Computed values

Ba2PbHgO6 (C2/m) was studied in r2SCAN, where its enthalpy of formation equals -1.5 eV/atom. The (100) surface of TlLaSe2 (Fd-3m) was studied in r2SCAN+rVV10, where its surface formation energy equals 0.5 J/m2. fülöppite Pb3Sb8S15 was studied in r2SCAN+rVV10, where its DOS effective mass of electrons m_de equals 1.36 m_0, its density of states effective mass of holes m_dh equals 1.45 m_0, its closest approach in energy of the next band to the lowest conduction band in the vicinity of the CBM equals 0.01 eV, its lightest principal electron mass equals 0.48 m_0, its electron effective mass in the heaviest direction equals 1.16 m_0 and its splitting between the spin-up and spin-down conduction band minima equals 0.00 eV. Within PBEsol, Au4Ge3 (I-43d) is found to have a calculated density of 13.16 g/cm^3, an energy relative to competing phases of 69 meV atom⁻¹ and a DOS at the Fermi level of 0.36 per eV per atom. Within r2SCAN, orthorhombic antiperovskite Ba3GeO is found to have a static k value of 34. Ta2ZnCuCaN5 (Cc) was studied in HSE06, of the electrons alone, at long wavelengths, where its index of refraction (n) equals 2.468 and its linear birefringence equals 0.109. Within r2SCAN+U, the (1 1 0) surface of Mn2CaSr3O8 (P4mm) is found to have a surface formation energy of 1.1 J/m2. BaIr2O6 (P-31m) was studied in r2SCAN, where its volume per atom equals 15 Å3/atom. Within r2SCAN, MoTi3C4 (I4/mmm) is found to have a shear modulus of 216 GPa and a tensile modulus of 519 GPa. Within r2SCAN, V6ON5 (P-62m) is found to have an enthalpy of formation of -1.5 eV/atom. Within HSE06, MoWS8 (P1) (carriers: holes) is found to have a minimum effective mass of holes over all directions at the HSE06 level of 0.35 m_0, an assured m*_DOS,h (HSE06) of 0.68 m_0, a HSE06 hole complexity factor of 1.3, an assured N_v*K* for holes (HSE06) of 1.3 and a smallest HSE06 direct gap between the top two valence bands near the band edge of 0.12 eV. NbTiDyCaO4N2 (Pc) (gap: HSE06, wavelength: 193, period: 100, width: 30, height: 150) was studied in Meep, on r2SCAN with the gap of HSE06, where its wire-grid extinction ratio (ER) at λ = 193 nm equals 44.2 dB and its 193 nm transmittance as a wire-grid polarizer equals 28 %. Within r2SCAN, from the Fermi surface, AlCo2Si2 (P-3m1) is found to have a mean free-carrier plasma frequency ω_pl of 4.50 eV. The (10-11) surface of AlV2Ti2C3 MAX phase was studied in r2SCAN, where its surface formation energy equals 2.4 J/m2. FeSbO4 (iron antimonate) (P21/c) was studied in Boltzmann equation in r2SCAN+U (remark: without scattering by spins), where its lattice thermal conductivity anisotropy κ_max/κ_min at 300 K (r2SCAN+U, BTE) equals 1.36, its κ_lat along the lowest-conductivity axis (T = 300 K, BTE, r²SCAN+U) equals 17.56 W/(m K) and its average κ_lat (r2SCAN+U, 300 K) equals 19.8 W/(m K). Within HSE06, HfW2O8 (hafnium tungstate) (P-3m1) is found to have a HSE06 hole complexity factor of 5.6, a minimum effective mass of holes over all directions at the HSE06 level of 4.28 m_0, a maximum effective mass of holes over all directions with the HSE06 hybrid functional of 5.56 m_0, a smallest HSE06 direct gap between the top two valence bands near the band edge of 0.01 eV, an assured N_v*K* for holes (HSE06) of 1.7 and an assured m*_DOS,h (HSE06) of 5.54 m_0.